compound & symmetry & case & theory & remark & result \\
\hline
bare TiN(100) & - & C atom (in C2H6ClSi; bonded to 3 H and Si; one of 2 alike) of reacted SiMe2Cl2 (split into C2H6ClSi (on Ti) and Cl (on Ti)), coverage 0.86 per nm² & r2SCAN ΔSCF on r2SCAN+rVV10 geometries & its lab check passed, but had no case like this; other products may be lower; the hole is probably overscreened in this small cell & BE(C 1s) relative to the Fermi edge with single-line experimental calibration 284.37 eV \\
gaseous W(CO)5(PMe3) & - & name: pentacarbonyl(trimethylphosphine)tungsten & B2GP-PLYP-D3(BJ)//ωB97X-D3(BJ) & not checked against measurements; more diffuse functions might bind the anion more & adiabatic electron affinity 0.08 eV; anion vertical electron detachment energy (VEDE) 0.08 eV \\
Mo3Al & Pm-3n & randomly placed interstitial O atoms, 12.0 per 100 lattice sites & PBEsol & - & closest O···O contact 2.35 Å; shortest O–Al distance 1.74 Å; shortest O–Mo distance 1.96 Å; closest Al···Al contact 3.49 Å; shortest Al–Mo distance 2.49 Å; closest Mo···Mo contact 2.27 Å \\
am-InGaZnO4 with a surface OH concentration of 6.9 per nm² & - & N atom (in C6H16HfN2; bonded to 2 C and Hf, and to Ga of the surface) of the adsorbed product of the step O-H* + O-Hf(NEtMe)3* → (O)2Hf(NEtMe)2* + HNEtMe (earlier: Hf(NEtMe)4 binds at O-H and loses NEtMe as HNEtMe), coverage 0.86 per nm² & r2SCAN+rVV10 & one small patch, and a learned potential made the glass; the surface is metastable, as it has a lower form; the product may have lower forms & d_N-C 1.48 Å; d_N-Hf 2.35 Å; length of the N-Ga bond to the substrate 1.92 Å; vertical distance above the highest heavy atom of the adsorbate-free surface 0.3 Å \\